Computed values

Task: estimate the PBEsol on r2SCAN geometries result for slip by 1/2[1-10] on (111) in BAs [F-43m] (in the shuffle set, under 2% compressive biaxial strain in the plane) (remark: not checked against measurements).
Answer: γ$_{usf}$, relaxed parallel as well as perpendicular to the slip plane 2695 mJ/m²

Q: What does harmonic transition-state theory on r2SCAN+rVV10//rev-vdW-DF2 give for the Al(CH$_3$)$_3$Br* + TiBr$_3$* ⟶ Al(CH$_3$)$_2$Br* + Ti(CH$_3$)Br$_3$* step at the Al-terminated γ-TiAl (110) slab (remark: the same calculation in rev-vdW-DF2 missed its lab check on barriers; the barrier may be too low, as DFT didn't follow the whole path; only an estimate, as no saddle converged; the slab's lower magnetic state isn't used)?
A: The lg(k$_{rev}$/s⁻¹) at 300 °C, site-normalised, unit coverages is 4.1.

Q: What does PBEsol ΔSCF on r2SCAN+rVV10 geometries give for an I atom (bonded to Si; accepting an H bond from O) of intact adsorbed SiH2I2 on amorphous Al2O3 with 7.2 OH per nm² (coverage 0.90 per nm²) (remark: not checked against measurements; one small patch, and a learned potential made the glass; the surface is metastable, as it has a lower form; partly dissociated, with a bond stretched by over 18%; a bond of the surface opens)?
A: The I 3d5/2 core-electron binding energy shift (ΔCEBE) relative to I bound to Si in an isolated SiH$_2$I$_2$ molecule is -1.22 eV.

Task: estimate the r2SCAN on HSE06 geometries result for interstitial F next to interstitial O in diamond cubic Si [Fd-3m] (charge 0, spin 1/2, about Cs symmetry, nucleus: O with 2 Si at 1.61 to 1.65 Å, part of the defect, 3.42 Å from the atom with the most spin) (remark: this charge is never the stable one).
Answer: ¹⁷O quadrupole coupling constant -4.08 MHz and site spin magnetisation (Voronoi-cell integration) 0.006 electrons

Task: estimate the optB88-vdW//rev-vdW-DF2 result for loss of one Br atom from adsorbed SiBr$_2$Cl$_2$ to the surface, forming SiBrCl$_2$* and Br*, on Si-terminated Mo$_5$Si$_3$(110) (remark: the same calculation in rev-vdW-DF2 missed its lab check; DFT didn't follow the whole path).
Answer: activation energy from the adsorbed reactant 0.35 eV and transition-state energy referenced to the vapour-phase reactant -0.24 eV

Q: What does PBE0-D3(BJ)/SMD//B3LYP-D4 give for silicon nitride Si-N scission by HF$_2$⁻ with NH$_4$⁺ (aqueous, cluster model SiF$_3$-N(SiH$_3$)$_2$) (3 further explicit waters, etchant at 1 mol/L, its parts already together, associative path) (remark: this method missed its lab check; in ωB97M-V/SMD it lies below a neighboring minimum, so is no barrier from that side)?
A: The Gibbs free energy of the first transition state (Si-F bond formation) relative to the separated reactants at 25 °C is 36.5 kJ/mol.

Task: estimate the HSE06 + Boltzmann transport with a constant relaxation time result for CoCaSi [P4/nmm, tetragonal] (r2SCAN structure) (remark: the same calculation in r2SCAN missed its lab check on Hall coefficients for a constant mean free path; without dispersion, so weakly bound layers or chains may lie too far apart).
Answer: ordinary low-field Hall coefficient R$_H$ for B ∥ a at 295 K (negative for electrons) 2.44 ×10⁻¹⁰ m³/C, low-field ordinary Hall coeff. (295 K, B ∥ c, n-type negative) 2.73 ×10⁻¹⁰ m³/C and ordinary ⟨R$_H$⟩ (295 K, B → 0, orientation average) 2.53 ×10⁻¹⁰ m³/C

Task: estimate the r2SCAN+rVV10 result for a metal-ferroelectric-metal stack of (001)-oriented P4mm PbTiO$_3$ and Pt(001) electrodes at zero bias (17 cation planes thick, ending in PbO, at -1% biaxial strain, fcc Pt strained to fit the film, abrupt single-domain model, planes counted from the interface that the polarization points away from) (remark: not checked against measurements).
Answer: average atoms-in-molecules (AIM) charge per cation in cation layer 13 1.43 e, average atoms-in-molecules (AIM) charge per cation in cation layer 14 2.28 e, average atoms-in-molecules (AIM) charge per cation in cation layer 15 1.43 e, average atoms-in-molecules (AIM) charge per cation in cation layer 16 2.28 e and average atoms-in-molecules (AIM) charge per cation in cation layer 17 1.14 e

Q: What does B2GP-PLYP-D3(BJ)//ωB97X-D3(BJ) give for the gas-phase dissociative ionization e⁻ + TiMe → Ti + CH3⁺ + 2 e⁻ (remark: not checked against measurements; a ground state's spin is unsure)?
A: The thermochemical threshold E$_{th}$(0 K) is 11.77 eV.

Q: What does r2SCAN+rVV10 give for gaseous InF2Cl?
A: The ΔE$_{dimerization}$ per dimer (negative if bound) is -2.18 eV.

Task: estimate the PBE0-D3(BJ) result for the gas-phase reaction ZnH(NMe2) → Zn + HNMe2.
Answer: size of the imaginary frequency along the reaction coordinate at the transition state 1069 cm⁻¹, interatomic distance between zinc and hydrogen in the transition state, for the bond that breaks 1.625 Å, interatomic distance between zinc and nitrogen in the transition state, for the bond that breaks 2.021 Å and transition-state N-H bond length (bond being formed) 1.816 Å

Q: What does transition-state theory on r2SCAN+rVV10 give for the reaction H* + H* → H2(g) (recombinative desorption) at two bonded surface atoms (Ga-H and N-H) on otherwise clean Al0.5Ga0.5N(10-10) (1.27 nm² cell) (remark: this method missed its lab check on barriers; one random arrangement of the alloy)?
A: The log10 of the rate constant in s⁻¹ at 700 °C is 1.3, the log10 of the rate constant in s⁻¹ at 900 °C is 3.4 and the log10 of the rate constant in s⁻¹ at 1100 °C is 4.9.

Q: What does r2SCAN+rVV10 give for a parallel bilayer of MoSe2 on WSe2 midway between AbA BcB and AbA CaC stacking (sites lettered from the bottom, anions in capitals, strained to a common lattice, doped by two symmetric gates, carriers at 300 K, atoms held fixed) (remark: not checked against measurements)?
A: The electronic free energy with respect to AbA BcB stacking under hole doping of 3×10¹³ cm⁻² is 15.98 meV per unit cell, the electronic free energy with respect to AbA BcB stacking under hole doping of 1×10¹³ cm⁻² is 15.56 meV per unit cell, the electronic free energy with respect to AbA BcB stacking under hole doping of 0.3×10¹³ cm⁻² is 15.35 meV per unit cell, the electronic free energy relative to AbA BcB stacking with no carriers is 15.25 meV per unit cell, the electronic free energy with respect to AbA BcB stacking under electron doping of 0.3×10¹³ cm⁻² is 15.19 meV per unit cell and the electronic free energy with respect to AbA BcB stacking under electron doping of 1×10¹³ cm⁻² is 15.06 meV per unit cell.

Q: What does RPBE on rescaled r2SCAN geometries give for a suspended (0001)-oriented film, 0.63 nm in thickness, of vanadium disilicide [P6$_2$22, hexagonal] (3 atomic layers, 300 K, current along [11-20]) (remark: not checked against measurements)?
A: The Sharvin conductance per unit width is 2.01 G₀/nm, the ballistic Landauer conductance per cross-sectional area G/A is 0.244 ×10¹⁵ S/m², the ballistic conductance per area normalized to the bulk value is 0.586, the ratio of electrical conductivity to that of the bulk for a common constant relaxation time is 0.898 and the majority-spin fraction of the ballistic conductance is 33 %.

Task: estimate the r2SCAN+rVV10 result for a surface O atom (bonded to 2 Ir; level with the surface's top heavy atom; one of 6 alike) of bare, unpassivated (110) IrO$_2$ (remark: the thin slab distorts).
Answer: oxygen–iridium bond length 1.96 Å

Task: estimate the ωB97M-V//PBE0-D3(BJ) result for the gas-phase reaction SeF2 + H2O → SeF(OH) + HF (remark: not checked against measurements).
Answer: enthalpy change of the reaction at 298 K -14.7 kJ/mol, G(products) − G(reactants) at 298 K and 1 bar -15 kJ/mol, G(products) − G(reactants) at 500 K and 1 bar -15 kJ/mol and G(products) − G(reactants) at 700 K and 1 bar -15 kJ/mol

Task: estimate the DFT-r2SCAN result for a carbon-for-oxygen substitution next to an interstitial hydrogen atom in polar orthorhombic hafnia [Pca2$_1$, orthorhombic] (charge -3, at a 4-fold site of O, C1 symmetry, local vibrational mode: the 3rd highest of 4).
Answer: vibrational frequency in the harmonic approximation 1083 cm⁻¹

Task: estimate the rev-vdW-DF2 result for Rh(211) with adsorbed CCHCHCHCO (remark: this method missed its lab check).
Answer: E$_f$ [CH$_4$(g)/H$_2$O(g)/H$_2$(g) reference] 4.38 eV

Task: estimate the r2SCAN+rVV10 result for single Zr adatom on a free-standing pristine 1H-MoTe$_2$ monolayer (at the transition state for passing through) (remark: the top is a crossing of two electronic states).
Answer: deformation energy of the sheet 3.08 eV

Q: What does RPBE + transition-state theory with r2SCAN vibrations give for an aluminum self-interstitial in YAl$_3$ [P6$_3$/mmc, hexagonal] (remark: the same calculation in r2SCAN missed its lab check on diffusion in compounds)?
A: The log10 of the basal-plane defect diffusion coefficient in cm²/s at 300 °C is -3.0.

Task: estimate the HSE06 on r2SCAN geometries result for an O atom (bonded to 3 In and 1 Zn; 3.62 Å from the defect) at interstitial H (charge +1; as a hydroxyl; nearest metals Zn at 2.3 Å, Zn at 2.6 Å, In at 2.6 Å, In at 2.6 Å and Ga at 2.8 Å) in amorphous In-Ga-Zn oxide (In:Ga:Zn = 5:1:3) (remark: such values missed their lab check; a learned potential made the glass).
Answer: ¹⁷O quadrupolar coupling constant C_Q -0.91 MHz

Task: estimate the transition-state theory on r2SCAN+rVV10 result for the reaction Ru(EtCp)(NC4H4) → C11H12NRu* + H* (by C-H scission; Ru(EtCp)(NC4H4) = (ethylcyclopentadienyl)(pyrrolyl)ruthenium) at a full inhibitor layer of acetic acid (bound by AcOH → C2H3O2* + ½ H2; 7.6 per nm²), less one molecule per cell, on bare Ru(0001) (1.57 nm² cell, gas at 10 Pa) (remark: not checked against measurements; the top may be a constrained point on the way into the layer; with estimated vibrations).
Answer: Arrhenius activation energy E$_a$ with the adsorbed state as initial state, T = 250 °C 1.48 eV, base-10 logarithm of the Arrhenius A factor for reaction from the adsorbed precursor state in s⁻¹ at 250 °C 12.6, log10 of the rate constant from the adsorbed state in s⁻¹ at 250 °C -1.6, log10 of the reverse rate constant in s⁻¹ at 250 °C 7.8 and log10 of the reactive uptake coefficient at 250 °C -14.5

Task: estimate the RPBE//r2SCAN+rVV10 result for an inhibitor layer of 3-hexyne (bound by hexyne → C6H9* + ½ H2) on bare W(110) (1.48 nm² cell) (remark: r2SCAN+rVV10 missed its lab check on layers' densities and losses).
Answer: full-layer coverage, until sites run out or further molecules gain over 2.0 eV less than the first 2.7 molecules per nm²

Q: What does LAK ΔSCF on r2SCAN geometries give for a Hf atom (bonded to 4 O at 1.99 to 2.44 Å and 3 W at 2.92 to 3.69 Å; 2.7 Å into the amorphous HfO2 from the electrode's outer plane) in a stack of amorphous HfO2 between W(110) electrodes (remark: atoms' shifts narrowly missed their lab check; one small model of the interface; the stack has a lower, rebuilt form; a final state screened by an electron from the metal, up to 1 eV under the poorly screened one; the shift's zero is unsure by a few tenths of an eV; the frozen core made Hf's shifts 21% too large in test molecules)?
A: The Hf 4f binding energy shift relative to the average in amorphous HfO$_2$ at 3 to 5.5 Å from the metal is -0.82 eV.